DFT results

HSE06 on r2SCAN geometries gives an O atom (bonded to 2 In and 1 Ga at 1.80 to 2.11 Å) in amorphous In-Ga-Zn-O (In:Ga:Zn = 4:1:1) (defect-free, quenched sample 5) (remark: such values missed their lab check; a learned potential made the glass) a ¹⁷O NMR quadrupolar coupling parameter C_Q of 5.74 MHz.
HSE06 on r2SCAN geometries gives an O atom (bonded to 4 Zn; 3.38 Å from the defect) at interstitial H (charge +1; as a hydroxyl; nearest metals Zn at 2.3 Å, Zn at 2.4 Å, In at 2.5 Å, In at 2.7 Å and Zn at 2.9 Å) in indium zinc oxide (amorphous, 1 In per 5 Zn) (remark: such values missed their lab check; a learned potential made the glass) a ¹⁷O NMR quadrupolar coupling parameter C_Q of -1.76 MHz.
HSE06 on r2SCAN geometries predicts that an O atom (bonded to 4 In at 2.10 to 2.41 Å) in non-crystalline In2O3 (defect-free, quenched sample 6) (remark: such values missed their lab check; a learned potential made the glass) has a ¹⁷O NMR quadrupolar coupling parameter C_Q of 2.55 MHz.
HSE06 on r2SCAN geometries predicts that an O atom (bonded to 2 In and 1 Ga; 3.17 Å from the defect) at an O vacancy with one H 2.6 Å away (charge -1; as H on metal; the missing O was bonded to 2 In and 1 Ga; the metals nearest to the vacant site are In at 1.4 Å, In at 1.9 Å, Ga at 2.2 Å, In at 3.4 Å and In at 3.4 Å) in indium gallium oxide (amorphous, 2 In per 1 Ga) (remark: such values missed their lab check; a learned potential made the glass; metals trap two of the electrons, and in HSE06 such forms are almost never as stable as charge +1) has a ¹⁷O NMR quadrupolar coupling parameter C_Q of 4.80 MHz.
LAK on r2SCAN geometries predicts that an O atom (bonded to 2 In and 2 Ga; 3.81 Å from the defect) at interstitial H (charge -1; as a hydroxyl; nearest metals Ga at 2.4 Å, In at 2.8 Å, Ga at 2.9 Å, Ga at 3.1 Å and Ga at 3.4 Å) in amorphous In-Ga oxide (In:Ga = 1:2) (remark: such values missed their lab check; a learned potential made the glass; metals trap two of the electrons, and in HSE06 such forms are almost never as stable as charge +1) has a ¹⁷O NMR quadrupolar coupling parameter C_Q of -2.00 MHz.
HSE06 on r2SCAN geometries predicts that an O atom (bonded to 2 In and 1 Zn at 1.94 to 2.17 Å) in amorphous In-Ga-Zn-O (In:Ga:Zn = 2:1:1) (defect-free, quenched sample 8) (remark: such values missed their lab check; a learned potential made the glass) has a ¹⁷O NMR quadrupolar coupling parameter C_Q of 4.76 MHz.
DFT (r2SCAN) gives an O atom (bonded to 3 Ga and 1 Zn; to 2 Ga and 2 Zn without the defect; 3.26 Å from the defect) at interstitial H (charge -1; as a hydroxyl; nearest metals Ga at 2.3 Å, Ga at 2.4 Å, Ga at 2.4 Å, Zn at 2.7 Å and Ga at 3.1 Å) in gallium zinc oxide (amorphous, 5 Ga per 1 Zn) (remark: such values missed their lab check; a learned potential made the glass; metals trap two of the electrons; includes a lasting rearrangement of the glass) a ¹⁷O NMR quadrupolar coupling parameter C_Q of -3.66 MHz and an EFG asymmetry parameter η of 0.53.
HSE06 on r2SCAN geometries gives an O atom (bonded to 1 In and 2 Zn; 3.93 Å from the defect) at interstitial H (charge -1; as a hydroxyl; nearest metals Zn at 2.4 Å, Zn at 2.5 Å, In at 2.9 Å, Zn at 3.0 Å and In at 3.1 Å) in indium zinc oxide (amorphous, 1 In per 2 Zn) (remark: such values missed their lab check; a learned potential made the glass; it may ionize in a larger cell; metals trap two of the electrons, and in HSE06 such forms are almost never as stable as charge +1; includes a lasting rearrangement of the glass) a ¹⁷O NMR quadrupolar coupling parameter C_Q of 4.67 MHz.
DFT (r2SCAN) predicts that an O atom (bonded to 1 Ga and 3 Zn at 1.89 to 2.23 Å) in gallium zinc oxide (amorphous, 1 Ga per 5 Zn) (defect-free, quenched sample 3) (remark: such values missed their lab check; a learned potential made the glass) has a ¹⁷O NMR quadrupolar coupling parameter C_Q of 2.69 MHz and an EFG asymmetry parameter η of 0.42.
HSE06 on r2SCAN geometries predicts that an O atom (bonded to 1 Ga and 3 Zn; 3.60 Å from the defect) at an O vacancy (charge 0; the missing O was bonded to 2 Ga and 1 Zn; nearest metals Zn at 1.5 Å, Ga at 1.9 Å, Ga at 2.4 Å, Zn at 3.2 Å and Zn at 3.4 Å) in gallium zinc oxide (amorphous, 1 Ga per 2 Zn) (remark: such values missed their lab check; a learned potential made the glass) has a ¹⁷O NMR quadrupolar coupling parameter C_Q of 3.53 MHz.
HSE06 on r2SCAN geometries predicts that an O atom (neighbours Ga at 1.89 Å (which has 5 O), Zn at 2.07 Å (3 O), Zn at 2.07 Å (4 O), Zn at 2.12 Å (5 O), Zn at 2.32 Å (4 O); 3.16 Å from the defect) at an O vacancy (charge 0; the missing O was bonded to 1 Ga and 3 Zn; nearest metals Zn at 1.2 Å, Ga at 1.9 Å, Zn at 2.3 Å, Zn at 2.6 Å and Zn at 3.6 Å) in amorphous In-Ga-Zn oxide (In:Ga:Zn = 2:1:2) (remark: such values missed their lab check; a learned potential made the glass) has a ¹⁷O NMR quadrupolar coupling parameter C_Q of -3.03 MHz and an EFG asymmetry parameter η of 0.68.
DFT (r2SCAN) predicts that an O atom (bonded to 1 In, 2 Ga and 1 Zn; 2.64 Å from the defect) at an O vacancy (charge 0; the missing O was bonded to 2 In, 1 Ga and 1 Zn; nearest metals In at 1.7 Å, Ga at 1.8 Å, Zn at 2.2 Å, In at 2.4 Å and In at 3.4 Å) in amorphous In-Ga-Zn-O (In:Ga:Zn = 3:2:1) (remark: such values missed their lab check; a learned potential made the glass) has a ¹⁷O NMR quadrupolar coupling parameter C_Q of 1.89 MHz and an EFG asymmetry parameter η of 0.22.
LAK on r2SCAN geometries predicts that an O atom (bonded to 3 Ga; 3.18 Å from the defect) at interstitial H (charge -1; as H on metal; nearest metals Ga at 1.5 Å, In at 2.5 Å, Ga at 2.8 Å, Ga at 2.9 Å and Ga at 3.2 Å) in indium gallium oxide (amorphous, 1 In per 5 Ga) (remark: such values missed their lab check; a learned potential made the glass; usually not the lowest form at this charge) has a ¹⁷O NMR quadrupolar coupling parameter C_Q of 4.88 MHz.
HSE06 on r2SCAN geometries gives an O atom (bonded to 4 In at 2.13 to 2.48 Å) in indium zinc oxide (amorphous, 2 In per 1 Zn) (defect-free, quenched sample 8) (remark: such values missed their lab check; a learned potential made the glass) a ¹⁷O NMR quadrupolar coupling parameter C_Q of 3.85 MHz.
DFT (r2SCAN) gives an O atom (bonded to 2 Ga and 1 Zn; 3.32 Å from the defect) at interstitial H (charge +1; as a hydroxyl; nearest metals Ga at 2.5 Å, Zn at 2.5 Å, Zn at 2.6 Å, In at 2.8 Å and Ga at 3.0 Å) in amorphous In-Ga-Zn-O (In:Ga:Zn = 1:2:1) (remark: such values missed their lab check; a learned potential made the glass) a ¹⁷O NMR quadrupolar coupling parameter C_Q of 4.81 MHz and an EFG asymmetry parameter η of 0.11.
DFT (r2SCAN) gives an O atom (bonded to 1 In and 3 Ga; 3.02 Å from the defect) at an O vacancy with one H 6.0 Å away (charge -1; as H on metal; the missing O was bonded to 1 In and 2 Ga; the metals nearest to the vacant site are In at 2.0 Å, Zn at 2.3 Å, Ga at 2.5 Å, Ga at 3.0 Å and In at 3.1 Å) in amorphous In-Ga-Zn-O (In:Ga:Zn = 2:3:1) (remark: such values missed their lab check; a learned potential made the glass; it may ionize in a larger cell; metals trap two of the electrons, and in HSE06 such forms are almost never as stable as charge +1) a ¹⁷O NMR quadrupolar coupling parameter C_Q of -2.88 MHz and an EFG asymmetry parameter η of 0.50.
HSE06 on r2SCAN geometries predicts that an O atom (bonded to 2 Ga and 1 Zn; 3.88 Å from the defect) at an O vacancy (charge 0; the missing O was bonded to 2 Ga and 1 Zn; nearest metals Ga at 1.4 Å, Ga at 1.5 Å, Zn at 2.1 Å, Zn at 3.1 Å and Ga at 3.1 Å) in gallium zinc oxide (amorphous, 2 Ga per 1 Zn) (remark: such values missed their lab check; a learned potential made the glass) has a ¹⁷O NMR quadrupolar coupling parameter C_Q of 5.04 MHz.
HSE06 on r2SCAN geometries gives an O atom (bonded to 3 In; 3.54 Å from the defect) at an O vacancy holding one H (charge +1; as H on metal; the missing O was bonded to 2 In and 2 Zn; nearest metals Zn at 1.9 Å, In at 2.2 Å, In at 2.3 Å, Zn at 2.7 Å and In at 3.8 Å) in indium zinc oxide (amorphous, 5 In per 1 Zn) (remark: such values missed their lab check; a learned potential made the glass) a ¹⁷O NMR quadrupolar coupling parameter C_Q of 3.23 MHz.
DFT (r2SCAN) predicts that an O atom (bonded to 2 In and 2 Zn at 1.96 to 2.16 Å) in indium zinc oxide (amorphous, 1 In per 3 Zn) (defect-free, quenched sample 7) (remark: such values missed their lab check; a learned potential made the glass) has a ¹⁷O NMR quadrupolar coupling parameter C_Q of 1.76 MHz and an EFG asymmetry parameter η of 0.70.
DFT (r2SCAN) gives an O atom (bonded to 4 In at 2.11 to 2.27 Å) in indium zinc oxide (amorphous, 1 In per 1 Zn) (defect-free, quenched sample 7) (remark: such values missed their lab check; a learned potential made the glass; the sign means little, as η is near 1) a ¹⁷O NMR quadrupolar coupling parameter C_Q of 1.52 MHz and an EFG asymmetry parameter η of 0.98.
DFT (r2SCAN) gives an O atom (bonded to 2 In and 2 Ga; 2.80 Å from the defect) at an O vacancy with one H 4.1 Å away (charge -1; as H on metal; the missing O was bonded to 2 Ga and 1 Zn; the metals nearest to the vacant site are In at 2.0 Å, In at 2.1 Å, In at 2.4 Å, Ga at 2.8 Å and Ga at 3.5 Å) in non-crystalline InGaZnO4 (remark: such values missed their lab check; a learned potential made the glass; it may ionize in a larger cell; metals trap two of the electrons, and in HSE06 such forms are almost never as stable as charge +1) a ¹⁷O NMR quadrupolar coupling parameter C_Q of -2.08 MHz and an EFG asymmetry parameter η of 0.53.
DFT (r2SCAN) predicts that an O atom (bonded to 3 In and 1 Ga; 3.14 Å from the defect) at interstitial H (charge -1; as a hydroxyl; nearest metals In at 2.3 Å, In at 2.4 Å, In at 2.7 Å, In at 2.9 Å and In at 2.9 Å) in indium gallium oxide (amorphous, 3 In per 1 Ga) (remark: such values missed their lab check; a learned potential made the glass; metals trap two of the electrons, and in HSE06 such forms are almost never as stable as charge +1) has a ¹⁷O NMR quadrupolar coupling parameter C_Q of 2.83 MHz and an EFG asymmetry parameter η of 0.84.
DFT (r2SCAN) gives an O atom (bonded to 1 In, 1 Ga and 1 Zn; to 1 In, 1 Ga and 2 Zn without the defect; 3.02 Å from the defect) at an O vacancy with one H 2.5 Å away (charge -1; as H on metal; the missing O was bonded to 2 In, 1 Ga and 1 Zn; the metals nearest to the vacant site are In at 1.8 Å, In at 1.9 Å, Ga at 2.3 Å, Zn at 2.5 Å and Zn at 3.7 Å) in amorphous In-Ga-Zn-O (In:Ga:Zn = 1:3:2) (remark: such values missed their lab check; a learned potential made the glass; metals trap two of the electrons, and in HSE06 such forms are almost never as stable as charge +1) a ¹⁷O NMR quadrupolar coupling parameter C_Q of 3.92 MHz and an EFG asymmetry parameter η of 0.40.
HSE06 on r2SCAN geometries predicts that an O atom (bonded to 3 In at 2.01 to 2.11 Å) in amorphous In-Ga-Zn-O (In:Ga:Zn = 10:1:1) (defect-free, quenched sample 7) (remark: such values missed their lab check; a learned potential made the glass) has a ¹⁷O NMR quadrupolar coupling parameter C_Q of -2.27 MHz.